When an O atom (bonded to 2 In and 1 Ga; 3.65 Å from the defect) at interstitial H (charge +1; as a hydroxyl; nearest metals Ga at 2.4 Å, Ga at 2.5 Å, Ga at 2.5 Å, Ga at 2.6 Å and In at 3.2 Å) in amorphous In-Ga oxide (In:Ga = 1:1) is calculated with r²SCAN (remark: not checked against measurements; a learned potential made the glass; without the cell's charged background, about 0.2 eV higher per unit of positive charge; with the core hole its sign may differ), the initial-state O 1s core-level binding energy shift relative to the O average in the defect-free film is 0.13 eV and the initial-state contribution to the O 1s binding energy shift, referenced to the same atom with no defect present is 0.13 eV.

When an O atom (bonded to 2 In and 1 Ga; to 2 In and 2 Ga without the defect; 1.74 Å from the defect) at an O vacancy (charge +2; the missing O was bonded to 2 In, 1 Ga and 1 Zn; nearest metals In at 2.3 Å, In at 2.3 Å, Ga at 2.3 Å, Zn at 2.4 Å and Ga at 3.6 Å) in a-InGaZnO (In:Ga:Zn = 3:2:1) is calculated with r²SCAN (remark: not checked against measurements; a learned potential made the glass; includes a lasting rearrangement of the glass; without the cell's charged background, about 0.2 eV higher per unit of positive charge; with the core hole its sign may differ), the initial-state O 1s core-level binding energy shift relative to the O average in the defect-free film is 0.56 eV and the initial-state contribution to the O 1s binding energy shift, referenced to the same atom with no defect present is 0.64 eV.

When an O atom (bonded to 2 Ga and 1 Zn; 2.54 Å from the defect) at interstitial H (charge -1; as a hydroxyl; nearest metals Ga at 2.5 Å, Zn at 2.5 Å, Ga at 2.6 Å, Ga at 2.7 Å and Ga at 2.9 Å) in a-GaZnO (Ga:Zn = 5:1) is calculated with r²SCAN (remark: not checked against measurements; a learned potential made the glass; metals trap two of the electrons; without the cell's charged background, about 0.2 eV higher per unit of positive charge; with the core hole its sign may differ), the initial-state O 1s core-level binding energy shift relative to the O average in the defect-free film is -0.33 eV and the initial-state contribution to the O 1s binding energy shift, referenced to the same atom with no defect present is -0.29 eV.

When an O atom (of a hydroxyl; neighbours In at 2.27 Å (which has 6 O), In at 2.31 Å (4 O), In at 2.32 Å (6 O); H at 0.983 Å; 0.98 Å from the defect) at interstitial H (charge -1; as a hydroxyl; nearest metals Zn at 2.4 Å, In at 2.6 Å, In at 2.7 Å, Zn at 2.8 Å and In at 2.9 Å) in amorphous In-Zn oxide (In:Zn = 2:1) is calculated with r²SCAN (remark: not checked against measurements; a learned potential made the glass; it may ionize in a larger cell; metals trap two of the electrons, and in HSE06 such forms are almost never as stable as charge +1; includes a lasting rearrangement of the glass; without the cell's charged background, about 0.2 eV higher per unit of positive charge; with the core hole its sign may differ), the initial-state O 1s core-level binding energy shift relative to the O average in the defect-free film is 0.63 eV and the initial-state contribution to the O 1s binding energy shift, referenced to the same atom with no defect present is 1.46 eV.